Computed values

compound & space group & system & functional & result \\
\hline
MgS2 & Pa-3, No. 205 & temperature: 300, carriers: holes, doping: 19 & AMSET in r2SCAN with spin-orbit coupling & AMSET-calculated hole mobility μh at 300 K 23 cm²/Vs; AMSET thermopower at 300 K for 10¹⁹ cm⁻³ hole doping 444 μV K⁻¹; (S²σ)_max for hole doping (AMSET, T = 300 K) 42.8 μW/(cm K²) \\
KHoS2 & R-3m & temperature: 300, carriers: holes, doping: 19 & AMSET in r2SCAN with spin-orbit coupling & AMSET-calculated hole mobility μh at 300 K 16 cm²/Vs; AMSET thermopower at 300 K for 10¹⁹ cm⁻³ hole doping 273 μV K⁻¹ \\
K2N4TiW & I-4, No. 82 & temperature: 300, bands: hse06, carriers: holes, doping: 19 & AMSET (r2SCAN's bands fitted to HSE06's, with spin-orbit coupling) & AMSET-calculated hole mobility μh at 300 K 26 cm²/Vs; hole drift mobility along the second-best axis at T = 300 K from AMSET 29 cm²/Vs; Fröhlich scattering fraction for holes in the impurity-free crystal at 300 K 90 %; inverse hole lifetime due to polar phonons in the impurity-free crystal at 300 K 60.9 per ps; μh (p = 10¹⁹ cm⁻³, 300 K, AMSET) 25 cm²/Vs; AMSET electrical conductivity at 300 K for a hole concentration of 10¹⁹ cm⁻³ 40 S/cm \\
H2I2Th & P-3m1, No. 164 & temperature: 300, carriers: holes, doping: 19 & AMSET in r2SCAN with spin-orbit coupling & AMSET-calculated hole mobility μh at 300 K 30 cm²/Vs; AMSET thermopower at 300 K for 10¹⁹ cm⁻³ hole doping 268 μV K⁻¹; (S²σ)_max for hole doping (AMSET, T = 300 K) 10.6 μW/(cm K²) \\
KN2Nb & Pna2_1, No. 33 & - & AMSET (r2SCAN's bands fitted to HSE06's, with spin-orbit coupling) & AMSET-calculated hole mobility μh at 300 K 44 cm²/Vs; (S²σ)_max for hole doping (AMSET, T = 300 K) 4.5 μW/(cm K²); AMSET thermopower at 300 K for 10¹⁹ cm⁻³ hole doping 258 μV K⁻¹; AMSET electrical conductivity at 300 K for a hole concentration of 10¹⁹ cm⁻³ 48 S/cm; p-type zT_max at 300 K for an assumed κ_lat 0.12; hole drift mobility along the second-best axis at T = 300 K from AMSET 35 cm²/Vs \\
KMgH3 & Pm-3m & temperature: 300, carriers: holes, doping: 19 & AMSET in r2SCAN & AMSET-calculated hole mobility μh at 300 K 291 cm²/Vs; AMSET thermopower at 300 K for 10¹⁹ cm⁻³ hole doping 360 μV K⁻¹; (S²σ)_max for hole doping (AMSET, T = 300 K) 25.0 μW/(cm K²) \\
Cu3PdTaTe4 & P-43m, No. 215 & temperature: 300, bands: hse06, carriers: holes, doping: 19 & AMSET (r2SCAN's bands fitted to HSE06's, with spin-orbit coupling) & AMSET-calculated hole mobility μh at 300 K 248 cm²/Vs; hole drift mobility along the second-best axis at T = 300 K from AMSET 248 cm²/Vs; Fröhlich scattering fraction for holes in the impurity-free crystal at 300 K 94 %; inverse hole lifetime due to polar phonons in the impurity-free crystal at 300 K 9.1 per ps; μh (p = 10¹⁹ cm⁻³, 300 K, AMSET) 163 cm²/Vs; AMSET electrical conductivity at 300 K for a hole concentration of 10¹⁹ cm⁻³ 261 S/cm \\
alpha-TeO2 & P41212 & temperature: 300, bands: hse06, carriers: holes, doping: 19 & AMSET (r2SCAN's bands fitted to HSE06's, with spin-orbit coupling) & AMSET-calculated hole mobility μh at 300 K 6 cm²/Vs; hole drift mobility along the second-best axis at T = 300 K from AMSET 5 cm²/Vs; Fröhlich scattering fraction for holes in the impurity-free crystal at 300 K 93 %; inverse hole lifetime due to polar phonons in the impurity-free crystal at 300 K 128.6 per ps; μh (p = 10¹⁹ cm⁻³, 300 K, AMSET) 7 cm²/Vs; AMSET electrical conductivity at 300 K for a hole concentration of 10¹⁹ cm⁻³ 10 S/cm \\
SrH2 & P63/mmc & - & AMSET in r2SCAN with spin-orbit coupling & AMSET-calculated hole mobility μh at 300 K 605 cm²/Vs; (S²σ)_max for hole doping (AMSET, T = 300 K) 18.0 μW/(cm K²); AMSET thermopower at 300 K for 10¹⁹ cm⁻³ hole doping 210 μV K⁻¹ \\
CoLiS2 & P-3m1, No. 164 & temperature: 300, bands: hse06, carriers: holes, doping: 19 & AMSET without the carriers' screening of phonons (r2SCAN's bands fitted to HSE06's, with spin-orbit coupling) & AMSET-calculated hole mobility μh at 300 K 116 cm²/Vs; hole drift mobility along the second-best axis at T = 300 K from AMSET 85 cm²/Vs; Fröhlich scattering fraction for holes in the impurity-free crystal at 300 K 74 %; inverse hole lifetime due to polar phonons in the impurity-free crystal at 300 K 15.4 per ps; μh (p = 10¹⁹ cm⁻³, 300 K, AMSET) 53 cm²/Vs; AMSET electrical conductivity at 300 K for a hole concentration of 10¹⁹ cm⁻³ 84 S/cm \\
AgAl2AsSe2 & I-4m2 & temperature: 300, carriers: holes, doping: 19 & AMSET in r2SCAN with spin-orbit coupling & AMSET-calculated hole mobility μh at 300 K 32 cm²/Vs; AMSET thermopower at 300 K for 10¹⁹ cm⁻³ hole doping 346 μV K⁻¹; (S²σ)_max for hole doping (AMSET, T = 300 K) 13.9 μW/(cm K²) \\
BiBr6Cs2Li & Fm-3m, No. 225 & temperature: 300, bands: hse06, carriers: holes, doping: 19 & AMSET (r2SCAN's bands fitted to HSE06's, with spin-orbit coupling) & AMSET-calculated hole mobility μh at 300 K 2 cm²/Vs; hole drift mobility along the second-best axis at T = 300 K from AMSET 2 cm²/Vs; Fröhlich scattering fraction for holes in the impurity-free crystal at 300 K 99 %; inverse hole lifetime due to polar phonons in the impurity-free crystal at 300 K 623.2 per ps; μh (p = 10¹⁹ cm⁻³, 300 K, AMSET) 4 cm²/Vs; AMSET electrical conductivity at 300 K for a hole concentration of 10¹⁹ cm⁻³ 6 S/cm \\